Computed values

Calculations on Na diffusing by the vacancy mechanism in ZrSi2 (space group Cmcm) (on Si's site, paired with a Si vacancy, axes c < a < b) with RPBE on r2SCAN geometries (remark: not checked against measurements; activation energies built on it missed their lab check) yield a migration barrier (along [100]) of 1.06 eV, a upper bound on the migration barrier (within the (010) plane) of 1.08 eV, a upper bound on the migration barrier (in all three dimensions) of 1.97 eV and a top of the highest hop in which the guest moves (above the lowest guest-vacancy pair) of 1.06 eV.